First-principles data

Q: What does r2SCAN meta-GGA give for F at the bcc Mo Σ13 (431)[-111] symmetric tilt boundary (substituting for Mo 1.3 Å from the boundary plane, one solute atom per 1.01 nm²) (remark: this method missed its lab check)?
A: The impurity segregation energy with respect to the substitutional position in bulk Mo (negative = attractive) is -1.70 eV.